First-principles data

K2BeF4 in Pnma / r²SCAN / beryllium electric field gradient (Vzz) 0.052 ×10²¹ V/m² / EFG asymmetry parameter η at the Be site 0.97 / magnitude of the Be quadrupole coupling constant 0.067 MHz / max. NQR freq. (Be) 0.038 MHz
BiTi2Hf in P4/mmm, no. 123 / r²SCAN / E_f -0.1 eV atom⁻¹
C13H18N4O2 in P-1, no. 2 / HSE / computed smallest valence-to-conduction band separation at the same k-point 4.85 eV / computed band gap including spin-orbit coupling 4.85 eV
ZnWTi2 in P4/mmm, no. 123 / r²SCAN / avg. Im ε_inter for λ from 800 to 2500 nm 33
CuNaCl4 in P21/c, no. 14 / HSE / computed bandgap 1.8 eV
Mg2Ga3 in P4/mbm / r²SCAN / unscreened Drude plasma energy 7.68 eV / smallest eigenvalue of the unscreened plasma frequency tensor 7.43 eV / first (lowest) plasmon energy 13.35 eV / plasmonic quality factor −ε1/ε2 at 633 nm 0.49 / αs (opaque sample) 22 % / T_vis of a 10 nm film 10 %
In2Mo2O7(SeO3)2·H2O in C2/c, no. 15 / r²SCAN / n-type DOS effective mass 4.9 m0 / Nc at room temperature 2.7e+20 cm^-3 / gap to the next-higher conduction band 0.00 eV / mh 8.4 m0 / density of states effective mass of holes 11 m0 / effective density of states in the valence band at room temperature 9.1e+20 cm^-3
C18H20Cu2I2N2O4S2 in P-1, no. 2 / r2SCAN+rVV10 / K0 18 GPa